First-principles data

Ge, substitutional Ga impurity paired with the vacancy (Ga_Ge–V_Ge), at the measured lattice, charge 0, spin 1/2, about Cs symmetry, nucleus: Ge with 4 Ge at 2.45 to 2.46 Å, 4.15 Å from the atom with the most spin, mean of 2 alike by DD-PBE0 on HSE06 geometries (remark: sensitive to the k-mesh; rough, as it's sensitive to the k-mesh; the isotropic part lacks core polarization) -> a_iso(⁷³Ge) -12.3 MHz, b(⁷³Ge) (hyperfine tensor with A∥ = a + 2b) -1.62 MHz
rutile GeO2, Ag-on-Ge substitution (Ag_Ge), charge -1, spin 1, about D2h symmetry, nucleus: Ge with 6 O at 1.82 to 1.93 Å, 2.91 Å from the atom with the most spin, mean of 2 alike by r2SCAN on HSE06 geometries (remark: the isotropic part lacks core polarization) -> a_iso(⁷³Ge) 5.18 MHz, b(⁷³Ge) (hyperfine tensor with A∥ = a + 2b) -0.08 MHz